| compound | space group | case | method | result |
|---|---|---|---|---|
| cubic Mg₆Si₂NF | Fm3̄m, cubic | +1.6% biaxial strain in the (111) plane | PBEsol | strain energy per atom 3.571 meV atom⁻¹; average of the two in-plane principal stresses (tension taken as positive) 2.245 GPa |
| triclinic C₅H₈BrIN₂OS | P1̄, triclinic | - | r²SCAN+D3(BJ) | compression modulus 12 GPa |